Calculated properties

We ran GGA-PBE on NaCd3 in Fm-3m and found that its density of states within about 0.4 eV of the Fermi level is 0.327 states/eV per atom, its shear modulus (Hill average) is 8.52 GPa, its Young's modulus (Hill average) is 23.40 GPa, its elastic constant C11 is 32.22 GPa, its elastic constant C12 is 29.77 GPa and its elastic constant C44 is 22.85 GPa.

We ran GGA-PBEsol on a neutral N vacancy (next to 3 Cu) in CuGa2SiN4 in P-6m2 (32-atom cell) and found that its density of states within about 0.4 eV of the Fermi level is 0.288 states/eV per atom.

We ran r²SCAN on TaNbCN in Pmm2 and found that its density of states within about 0.4 eV of the Fermi level is 0.499 states/eV per atom.

When an As_Si center (next to 2 Ni, 1 Pd and 4 Pt) in Pt3Pd2Ni3Si4 in Pm (1/8 substitution) is calculated with LDA (remark: doubtful: the average over energy may be far from the value at the Fermi level itself, and can even change the other way), the density of states within about 0.4 eV of the Fermi level is 0.237 states/eV per atom.

We ran GGA-PBE on a Vac_B[0] center in AlB2-type tantalum diboride ((0001)-oriented, in-plane biaxial strain of +0.75%, supercell size 24 atoms) and found that its density of states within about 0.4 eV of the Fermi level is 0.268 states/eV per atom.

When WMoN2 in P3m1 is calculated with GGA-PBE, the density of states within about 0.4 eV of the Fermi level is 0.396 states/eV per atom.

We ran WC on SnGe7C4 in P3m1 (remark: doubtful) and found that its density of states within about 0.4 eV of the Fermi level is 0.163 states/eV per atom.

We ran GGA-PBEsol on In2BAlSb4 in P1 and found that its density of states within about 0.4 eV of the Fermi level is 0.107 states/eV per atom.

When LaBi2 in Cmce is calculated with rev-vdW-DF2 (remark: doubtful), the density of states within about 0.4 eV of the Fermi level is 0.464 states/eV per atom.

When Pt substituting for Ni (next to 4 Co, 6 Cu and 2 Ni) in CoNiCu2 in Cm (16.7% Pt) is calculated with AM05, the density of states within about 0.4 eV of the Fermi level is 1.026 states/eV per atom, the spin polarisation near the Fermi level is -62.13 %, the net spin moment of the cell is 12.26 μB and the largest spin moment on one atom is 1.704 μB.

When a C_i[0] center in GeSi4C4Sn in Cm (cell size N_atoms = 30) is calculated with TPSS, the density of states within about 0.4 eV of the Fermi level is 0.054 states/eV per atom.

We ran PBE+D3 on CuGaAl in F-43m and found that its density of states within about 0.4 eV of the Fermi level is 0.279 states/eV per atom.

We ran vdW-DF2 on Hf2TiCN2 in P3m1 and found that its density of states within about 0.4 eV of the Fermi level is 0.299 states/eV per atom.

We ran r2SCAN+SOC on a W_Mo center (site 1 of 2) in MoN (molybdenum mononitride) in P63/mmc (1/16 substitution) and found that its density of states within about 0.4 eV of the Fermi level is 0.363 states/eV per atom.

When an Ag_Pd center in SrPd2As2 in I4/mmm (10% Ag doping) is calculated with r²SCAN, the density of states within about 0.4 eV of the Fermi level is 0.382 states/eV per atom.

We ran r²SCAN on Sb substituting for Si (4-fold site) in ZrNiGeSi in Pm (12.5% Sb) and found that its density of states within about 0.4 eV of the Fermi level is 0.489 states/eV per atom.